Simulation summary

transition-state theory on RPBE with PBEsol's prefactor predicts that a single Ru adatom on Cu(100) with Mn in a quarter of its top layer (remark: not checked against measurements; functionals disagree on its spin; the added element's arrangement is assumed; the prefactor is assumed, and may be tenfold off) has a per-path rate constant for adatom exchange with a surface atom at 25 °C of 0.51 s⁻¹, a per-path rate constant for adatom exchange with a surface atom at 100 °C of 190 s⁻¹, a per-path rate constant for adatom exchange with a surface atom at 250 °C of 170000 s⁻¹ and a per-path rate constant for adatom exchange with a surface atom at 400 °C of 7.3e+06 s⁻¹.
transition-state theory on PBEsol with r2SCAN+rVV10's prefactor gives a single tungsten adatom on a pseudomorphic gold monolayer on tungsten (110) (remark: not checked against measurements; the adatom is metastable, as it's lower once it enters or rearranges the surface; functionals disagree on its spin; the added element's arrangement is assumed; the prefactor is assumed, and may be tenfold off) a per-path rate constant for adatom exchange with a surface atom at 25 °C of 4.2e+07 s⁻¹, a per-path rate constant for adatom exchange with a surface atom at 100 °C of 3.7e+08 s⁻¹, a per-path rate constant for adatom exchange with a surface atom at 250 °C of 4.5e+09 s⁻¹ and a per-path rate constant for adatom exchange with a surface atom at 400 °C of 1.8e+10 s⁻¹.